Ba2PbUO6 (space group Fm-3m, cubic) | r²SCAN | crystal density: 7.53 g/cm3